{"compound": "ordered In₀.₇₅Al₀.₂₅As", "space_group": "#215", "system": "Na_Al, atomically ordered alloy", "method": "HSE06", "shortest Na–As separation, defect charge 0 [Å]": 2.79, "distance of the Na atom from the lattice site, charge 0 [Å]": 0.56, "shortest Na–As separation, defect charge -1 [Å]": 2.73, "distance of the Na atom from the lattice site, charge -1 [Å]": 0.51, "shortest Na–As separation, defect charge -2 [Å]": 2.67, "distance of the Na atom from the lattice site, charge -2 [Å]": 0.03}